Calculated properties

## monoclinic Tb$_{5}$NiS$_{4}$ [C2/m]
r2SCAN results
shear modulus of elasticity: 50 GPa
Young's modulus: 125 GPa

## monoclinic Zn$_{8}$Ta$_{15}$WN$_{32}$ [Cm]
r2SCAN results
shear modulus of elasticity: 88 GPa
Young's modulus: 229 GPa

## Mg4FeO5 [C2/m]
r2SCAN+U+rVV10 results
magnetic moment: 0.0 μB per atom

## hexagonal Fe$_{6}$Ga$_{2}$B [P$\bar{6}$2m]
r2SCAN results
elongation of the Wulff polyhedron: 1.13
flatness of the Wulff polyhedron: 1
dominant facet family's share of the equilibrium crystal shape (ECS) area: 41 %
weighted surface energy γ̄ (Wulff shape): 1.965 J m-2
5 nm particle formation energy: 0.037 eV per atom
sphericity of the equilibrium crystal shape: 0.95

## rhombohedral Ti$_{5}$Hg$_{2}$C$_{3}$ [R$\bar{3}$m]
PBEsol results
shear modulus of elasticity: 88 GPa
Young's modulus: 223 GPa

## hexagonal Ba$_{4}$Ta$_{2}$O$_{9}$ (0001) surface [P6$_{3}$/m]
HSE06, as a correction to r2SCAN results
EA (HSE06): -1.39 eV
HSE06 ionization potential of the most stable surface: 4.26 eV

## orthorhombic ScNiRu (211) surface [Imma], non-spin-polarized
r2SCAN results
surface formation energy: 2.2 J m-2

## triclinic Ti$_{4}$Ta$_{2}$Nb$_{5}$ (11$\bar{2}$) surface [P$\bar{1}$]
r2SCAN results
work function φ: 4.4 eV

## CeAl2Ge2 [P-3m1]
r2SCAN+rVV10 results
remark: the magnetic order is undecided
maximum local moment m$_{max}$: 1.00 μ_B
volume magnetization μ$_{0M}$: 0.00 T
Fermi-level spin polarization magnitude: 0.00 %
lowest energy among non-FM spin configurations, referenced to FM: -1 meV per magnetic atom

## orthorhombic BaSc$_{2}$Te$_{4}$ [Pnma]
HSE06 results
calculated direct band gap: 1.04 eV

## Zn16Si16Sb31As [C2], (201) surface
r2SCAN results
remark: may be polar
surface formation energy: 0.7 J m-2

## NiTa2O6 [P42/mnm]
r2SCAN+U+rVV10 results
ρ: 8.48 g/cm³
formation energy with respect to competing phases: -34 meV atom⁻¹

## orthorhombic Ho$_{5}$Os$_{2}$Te$_{2}$ [Cmcm], elements: metals
r2SCAN results
remark: another defect is cheaper
E$_{form}$ of the lowest-energy stoichiometric antisite pair: 2.06 eV

## Y16Zn7PdS32 [P-43m]
r2SCANh results
ρ: 3.78 g/cm³
formation energy with respect to competing phases: 89 meV atom⁻¹

## monoclinic Bi$_{3}$SbS$_{6}$ (301) surface [P2$_{1}$/m]
r2SCAN+D4 results
surface formation energy: 0.3 J m-2

## tetragonal ThGeO$_{4}$ [I4$_{1}$/a]
r2SCAN results
single-particle level of the hole polaron measured from the VBM: 1.90 eV
self-trapping energy for holes: 0.66 eV